DFT results

hexagonal GeSb4Te7 [P-3m1], -0.5% biaxial strain parallel to (0001); HSE06@PBE (remark: doubtful: the step to a band edge, which was taken from another method's bands, may not hold here); theoretical band gap Eg: 0.26 eV [measured: GeSb4Te7 (amorphous): optical gap 0.5 eV (film, optical transmission)]
YIn4N5 [I4/mmm]; r²SCAN+rVV10; theoretical band gap Eg: 0.31 eV
Sc2GaAlO6 [P-6m2], at 16 GPa; GW (G0W0 from PBE); theoretical band gap Eg: 5.91 eV
LiNbS3 [R3c]; HSE06@PBE; theoretical band gap Eg: 1.77 eV
BaFe2PbO6 [P4/mmm]; revPBE; theoretical band gap Eg: 0.00 eV
zincblende GaSb; r²SCAN; theoretical band gap Eg: 0.39 eV [measured: band gap 0.7 eV (sphalerite)]
PtCu [P4/mmm], at 12 GPa; WC; theoretical band gap Eg: 0.00 eV
TaSbO5 [I4mm], under an applied pressure of 7.5 GPa; HSE06@PBE; theoretical band gap Eg: 3.80 eV
Bi2Sb2P3I3 [Cm]; GGA-PBEsol; theoretical band gap Eg: 0.00 eV
MgO [Pm-3n]; HSE; theoretical band gap Eg: 4.43 eV [measured: MgO (phase not stated): band gap 7.8 eV (bulk value, approximate)]
LiFePO4 [Pnma]; HSE03 (remark: not the ground state); theoretical band gap Eg: 3.80 eV
tetragonal rutile SnO2; WC; theoretical band gap Eg: 0.87 eV [measured: band gap 3.5 eV (rutile)]
ordered Zr0.5Ti0.5Se2 [Pmmn]; HSEsol (remark: doubtful: the step to a band edge, which was taken from another method's bands, may not hold here); theoretical band gap Eg: 0.78 eV
ordered Si0.5Ge0.5 [R-3m], (10-10)-plane biaxial strain: +3%, cell clamped out of plane; GFN1-xTB (tight binding); theoretical band gap Eg: 0.00 eV [measured: Si0.5Ge0.5 (alloy, amorphous): optical gap 1.45 eV (film, hydrogenated a-Si,Ge:H, about 50 at.% Ge, glow discharge, Tauc plot)]
InPbS2 [P4/mmm]; AM05; theoretical band gap Eg: 0.00 eV
GaAl2PAs2 [P3m1], +0.75% uniaxial strain along [0001]; DFT-LDA; theoretical band gap Eg: 1.07 eV
ordered Ga0.5Al0.5Sb [Pm], uniaxial [010] strain of +1.6%, laterally clamped; HSE06@PBE; theoretical band gap Eg: 0.93 eV
TiSn3S4Se4 [Cm], +3% strain applied along the [100] axis; r²SCAN; theoretical band gap Eg: 0.32 eV
TiMoCSi [R3m], +3.6% [11-20]/[1-100] shear strain; TPSS; theoretical band gap Eg: 0.00 eV
Te2MoO9 [Cmmm]; rSCAN; theoretical band gap Eg: 0.75 eV
WSeTe, two-dimensional (2D) nanosheet, uniaxial Δa/a0 = +3%, with a the shortest lattice vector; vdW-DF2; theoretical band gap Eg: 0.00 eV
Cu2WS2Se2 [Fmm2], under an applied pressure of 2 GPa; HSEsol; theoretical band gap Eg: 1.63 eV
alumotantite (AlTaO4), (010)-plane biaxial strain: +1.6%, cell clamped out of plane; GGA-PBE; theoretical band gap Eg: 3.22 eV
K2CaH2Cl2 [P4/mmm]; GW (G0W0 from PBE); theoretical band gap Eg: 6.56 eV